DFT results

Task: estimate the DFT (PBEsol) result for Ag3SnF7 (Cm) (at 2 GPa) (remark: without LO-TO splitting).
Answer: top zone-centre optical mode 515 cm⁻¹